Cu₄TeSeS₂ in P1 was studied in SOGGA (remark: doubtful: it includes the strain energy of another functional's geometry), where its E_mix (ref. Cu₂TeS and Cu₂SeS, both Cmc21) equals -0.367 meV per atom.